Calculated properties

Compound, Space group, System, Functional, Result
MgO₂, Pa3̄, (001) in-plane biaxial strain of -1%, r²SCAN+rVV10, "energy relative to the unstrained cell 2.165 meV/atom; mean in-plane stress, positive in tension -3.305 GPa"
MgCdZnO₃, P3m1, (0001) in-plane biaxial strain of -0.5%, r²SCAN, "energy relative to the unstrained cell 0.452 meV/atom; mean in-plane stress, positive in tension -0.972 GPa"
CsAuF₆, R3̄m, (0001) in-plane biaxial strain of -1%, GGA-PBEsol, "energy relative to the unstrained cell 0.359 meV/atom; mean in-plane stress, positive in tension -0.315 GPa"
Li₇TaO₆, R3, (0001) in-plane biaxial strain of +1.2%, PET-OMat-S+D3(BJ) (machine-learned potential), "energy relative to the unstrained cell 1.478 meV/atom; mean in-plane stress, positive in tension 2.152 GPa"
MgZnTe₂, I4̄2d, (110) in-plane biaxial strain of +0.5%, r²SCAN, "energy relative to the unstrained cell 0.369 meV/atom; mean in-plane stress, positive in tension 0.376 GPa"
wurtzite InN, -, +3.6% shear deformation between [11̄00] and [112̄0], GFN1-xTB (tight binding), energy relative to the unstrained cell 2.169 meV/atom; shear stress 1.111 GPa
GaAl2P2As, P3m1, "+2.25% biaxial strain in the (0001) plane, other dimensions held", GGA-PBEsol, "energy relative to the unstrained cell 12.34 meV/atom; mean in-plane stress, positive in tension 4.072 GPa"
HfSeH2, Pmn21, +1% uniaxial strain along [100], r²SCAN, "energy relative to the unstrained cell 0.801 meV/atom; uniaxial stress, positive in tension 2.128 GPa"